First-principles data

According to WC, a (110)-oriented surface of BeZnTe2 in I-42d, No. 122 (4.1 Å thin film) (remark: doubtful: it includes the strain energy of another functional's geometry) has a surface energy of 0.42 J/m2.
At the mBEEF level, a (10-10)-oriented surface of LiInSe2 in R-3m, No. 166 (6.7 Å thin film) (remark: doubtful: it includes the strain energy of another functional's geometry) shows a surface energy of 0.28 J/m2.
According to DFT (r2SCAN), a (100)-oriented surface of MgPb4Se5 in C2/m, No. 12 (6.1 Å thin film) has a surface energy of 0.39 J/m2.
According to optB88-vdW, a (100)-oriented surface of YZnSn2 in P4/nmm, No. 129 (4.3 Å thin film) (remark: doubtful: it includes the strain energy of another functional's geometry) has a surface energy of 1.05 J/m2.